[LDA] HfVS₄ in C2/m, no. 12, spin-paired calculation (remark: doubtful: it includes the strain energy of another functional's geometry): energy relative to the solution obtained from ferromagnetic initial spins = -31.78 meV per V atom
[PBEsol] MnFe₂Pd₃ in Pmmm, no. 47, using the MnFe₂Ni₃ cell parameters: magnetization M = 1.1 μB/atom
[r2SCAN] Li2MnV3O8 in P63mc: magnetization M = 0.6 μB/atom
[PET-OMat-S (machine-learned potential)] TaW₄Mo₃ in Cmmm, no. 65, -1% strain applied along the [010] axis: V/N = 16 Å^3/atom